We ran rev-vdW-DF2 on the reaction BCl2* → BCl* + Cl* on Ru(0001) precovered with 23.6 B per nm² (1.02 nm² cell) (remark: not checked against measurements; the surface itself rearranges; the layer has a lower arrangement that the search missed; the search may have missed a lower arrangement of the layer) and found that its ΔE_rxn (species adsorbed separately) is -0.70 eV.
We ran optB88-vdW//r2SCAN+rVV10 on the reaction MoOF4 → MoOF3* + F* at a full inhibitor layer of acetylacetone (enol) (bound by Hacac → C5H7O2* + ½ H2; 3.3 per nm²) on clean (110) facet of Mo (surface cell area 1.54 nm²) (remark: not checked against measurements; other bonds change too) and found that its reaction energy from the separated reactants to the adsorbed products is -0.71 eV.